Q: What does HSE06 hybrid DFT give for Cu$_{3}$Mn$_{2}$O$_{8}$ [No. 2]?
A: The calculated least direct gap is 2.66 eV.

Task: estimate the HSE06 hybrid DFT result for RbPuP$_{2}$S$_{7}$ [No. 14].
Answer: calculated least direct gap 3.18 eV

Q: What does r2SCAN meta-GGA give for Rb2In2B2P4O16(OH)2 [P-1]?
A: The calculated least direct gap is 5.11 eV.

Q: What does HSE06 hybrid DFT give for tetragonal potassium tetraiodopalladate [I4/mmm, #139]?
A: The calculated least direct gap is 2.05 eV, the calculated band gap with spin-orbit coupling is 1.63 eV and the calculated least direct gap with spin-orbit coupling is 1.96 eV.

Q: What does HSE06 hybrid DFT give for Ca$_{3}$RuN$_{3}$ [No. 63]?
A: The calculated least direct gap is 0.92 eV.

Task: estimate the r2SCAN+rVV10 result for C16H20CaO12P2 [P-1].
Answer: calculated least direct gap 3.47 eV

Task: estimate the HSE06 hybrid DFT result for C$_{7}$H$_{8}$IN [No. 19].
Answer: calculated least direct gap 4.26 eV, calculated band gap with spin-orbit coupling 4.15 eV and calculated least direct gap with spin-orbit coupling 4.25 eV

Q: What does HSE06 hybrid DFT give for PaIBr$_{3}$ [No. 12]?
A: The calculated least direct gap is 2.72 eV.

Task: estimate the HSE06 hybrid DFT result for AgBiF$_{4}$ [No. 109].
Answer: calculated least direct gap 4.93 eV, calculated band gap with spin-orbit coupling 3.98 eV and calculated least direct gap with spin-orbit coupling 4.16 eV

Task: estimate the HSE06 hybrid DFT result for RbPaCl$_{6}$ [No. 166].
Answer: calculated least direct gap 3.97 eV, calculated band gap with spin-orbit coupling 3.76 eV and calculated least direct gap with spin-orbit coupling 3.76 eV

Q: What does HSE06 hybrid DFT give for C$_{7}$H$_{7}$N$_{3}$O$_{2}$ [No. 7]?
A: The calculated least direct gap is 2.14 eV and the calculated band gap with spin-orbit coupling is 2.14 eV.

Q: What does r2SCAN+rVV10 give for Cs$_{6}$H$_{2}$ClF$_{3}$ [No. 12]?
A: The calculated least direct gap is 3.73 eV.